1. As2Te2Se (space group R-3m), neutral Se vacancy, Se-rich: r²SCAN+rVV10 formation enthalpy 2.0 eV